Calculated properties

low-density a-InGaZnO4 (ρ = 5.53 g/cm³), Zn atom (bonded to 4 O and 1 H; to 5 O without the defect; 1.84 Å from the defect) at an O vacancy holding one H (charge -1; as H on metal; the missing O was bonded to 1 In, 1 Ga and 1 Zn; nearest metals Ga at 1.8 Å, Zn at 1.9 Å, In at 2.6 Å, Ga at 2.8 Å and Ga at 3.4 Å) / r²SCAN (remark: not checked against measurements; a learned potential made the glass; metals trap two of the electrons, and in HSE06 such forms are almost never as stable as charge +1; without the cell's charged background, about 0.2 eV higher per unit of positive charge; with the core hole its sign may differ) / Zn 1s XPS binding energy shift (initial-state approximation) referenced to the mean of all Zn sites in the defect-free film: 0.67 eV / initial-state Zn 1s core-level binding energy shift relative to the same atom in the defect-free structure: 0.93 eV